Calculated properties

[rev-vdW-DF2//r2SCAN+rVV10] α-AlF3(11-20), reaction Al(Me2amd)2* + F* → Al vacancy + AlF(Me2amd)2(g) (Me2amd = N,N'-dimethylacetamidinate) at a top Al atom (originally bonded to 5 F), 1.39 nm² surface cell (remark: not checked against measurements): energy to desorb the etch product = 4.84 eV
[r2SCAN+rVV10] amorphous HfO2 (6.7 F nm⁻²), reaction Hf(acac)3* + F* → Hf vacancy + HfF(acac)3(g) at a top Hf atom (originally bonded to 5 F and 1 O), 1.19 nm² surface cell (remark: not checked against measurements; a state may be metastable; crowded by its periodic images; one patch of a glass that a learned potential made; the surface is metastable, as it has a lower form): energy to desorb the etch product = 4.63 eV